{"formula": "KTlPaCl6", "sg": "P-31c, trigonal", "xc": "r2SCAN+rVV10", "mean Bader basin volume (K) [Å³]": 21.7, "mean Bader basin volume (Tl) [Å³]": 33.2, "mean Bader basin volume (Pa) [Å³]": 19.7, "mean Bader basin volume (Cl) [Å³]": 36.0}